Crystal & Space group & Case & Method & DOS within ~0.4 eV of EF [states/eV per atom] \\
\hline
Hf4S6TeSe & Pm, no. 6 & - & r²SCAN+rVV10 & 0.071 \\
InGa2Sb3As2P4 & P1 & on the lattice of InGa2Al3As2P4 & DFT (PBEsol) & 0.382 \\
cubic ScB12 & - & - & rSCAN & 0.076 \\
Mg2CdCu3O6 & R32, no. 155 & - & DFT (PBE) & 0.443 \\